Simulation summary

Within r2SCAN+rVV10, the thallium calcium plutonium bromide TlCa2PuBr8 in P2/m, #10 is found to have a saturation magnetisation μ_0M_s of 0.14 T.

the rubidium plutonium fluoride Rb2PuF7 in C2/c, #15 was studied in r2SCAN+U, where its saturation magnetisation μ_0M_s equals 0.22 T.